formula	space group	case	method	remark	volume per atom [A^3/atom]
KAg3HfTe4	P-43m	-	AM05	-	34.6
WMnBa₂O₆	I4/mmm	-	DFT-PBEsol	not the ground state	13.5
GeSiO4	P-421m	-0.8% biaxial strain in the (001) plane	PET-OMAD-S (machine-learned potential)	-	8.5
Ru₇PdGe₄	P-3m1	-	DFT-PBEsol	-	13.7